DFT (LDA) gives VSnPtS6 (space group #156) a magnetization M of 0.1 μB/atom.

DFT-PBEsol predicts that CrPt6P (space group #123) has a magnetization M of 0.5 μB/atom.

DFT-PBEsol gives Ba4NiAgO8 (space group #65) (ε_[100] = -1%, uniaxial) a magnetization M of 0.0 μB/atom.

PBEsol+SOC predicts that GdInS2 (space group #166) has a magnetization M of 1.7 μB/atom.

DFT-PBEsol gives Co9ZnGa2 (space group #123) (-1.5% (001) biaxial strain) a magnetization M of 1.0 μB/atom.

LDA (VWN) gives SmSI (space group #166) a magnetization M of 1.7 μB/atom.

LAK gives Nb2CrN3 (space group I4/mmm) a magnetization M of 0.5 μB/atom.

LDA (VWN) gives GdZrSb (space group #139) (pressure: 4 GPa) a magnetization M of 2.4 μB/atom.

DFT-PBEsol gives UAu4Al (space group F-43m) a magnetization M of 0.5 μB/atom.

In experiments on unstrained Fe3Al (Fm-3m), the saturation moment per atom is 1.3 μB. WC gives D03 Fe3Al (+1% (111) biaxial strain) a magnetization M of 1.5 μB/atom.

HSEsol predicts that Zr4V5 (space group #139) (magnetic moments reversed on every other (001) plane) has a magnetization M of 0.0 μB/atom.

DFT (LDA) gives Y2FeC (space group Immm) (spins alternating (001) planes) a magnetization M of 0.0 μB/atom.

DFT-PBEsol gives MnCu2Ga (space group Fm-3m) (started as Fm-3m) a magnetization M of 0.9 μB/atom.

DFT-r2SCAN gives BaRuGeO6 (space group #149) a magnetization M of 0.2 μB/atom.

WC predicts that NbFe2 (space group #227) has a magnetization M of 0.5 μB/atom.

DFT-PBEsol predicts that WIrCo2 (space group #63) has a magnetization M of 0.1 μB/atom.